DFT results

Compound, Space group, Case, Functional, Result
(100)-oriented tetragonal Hf2TaSi2 surface, "P4/mbm, no. 127", 13.6 Å thick film, rMS-RPBEl, DOS within ~0.2 eV of EF 0.674 states/eV per atom
(100)-oriented tetragonal La2Ir2Pt2P3 surface, "I-4m2, no. 119", 4.1 Å thick film, HISS, DOS within ~0.2 eV of EF 0.442 states/eV per atom
(100)-oriented tetragonal LaRhGa3 surface, "I4mm, no. 107", 4.3 Å thick film, DFT (PBEsol), DOS within ~0.2 eV of EF 1.115 states/eV per atom
YPt2Ga, P63/mmc, -, DFT (r2SCAN), DOS within ~0.2 eV of EF 0.497 states/eV per atom
(100)-oriented tetragonal CaZn3Ga surface, "I4mm, no. 107", 6.3 Å thick film, DFT (r2SCAN), DOS within ~0.2 eV of EF 0.527 states/eV per atom
(10-10)-oriented hexagonal Mg3Y3IrZn2 surface, "P-62m, no. 189", 18.5 Å thick film, hybrid DFT (HSE06), DOS within ~0.2 eV of EF 0.822 states/eV per atom
orthorhombic Nb8Ge, "Fmmm, no. 69", -, DFT (PBEsol), DOS within ~0.2 eV of EF 0.950 states/eV per atom; Voigt–Reuss–Hill shear modulus 50.27 GPa; Hill Young's modulus EH 138.1 GPa; Poisson's ratio (Voigt–Reuss–Hill average) 0.374; vL (polycrystal) 5.338 km s⁻¹; polycrystalline shear wave velocity 2.398 km s⁻¹
IrCoCuAl, -, "(110) film, about 8 Å thick, with Ru for the outermost Al", SCAN+rVV10, DOS within ~0.2 eV of EF 0.717 states/eV per atom; spin polarisation in the vicinity of the Fermi level -0.08 %; maximum spin magnetic moment on a single atom 1.859 μ_B
ZrNi2Ga, -, "slab model of the (110) surface, thickness ≈ 8 Å, In substituted for the outermost Ga", DFT (PBEsol), DOS within ~0.2 eV of EF 0.662 states/eV per atom
monoclinic Nb3WSe8, "Cm, no. 8", "2D sheet, 2-layer", HSE06+D3(BJ), DOS within ~0.2 eV of EF 0.362 states/eV per atom
Rh5Al, Cmmm, "(010) surface, 11.4 Å film", DFT (LDA), DOS within ~0.2 eV of EF 1.203 states/eV per atom
(001)-oriented orthorhombic ScRhAs surface, "Pnma, no. 62", 15.0 Å thick film, vdW-DF-C09, DOS within ~0.2 eV of EF 0.773 states/eV per atom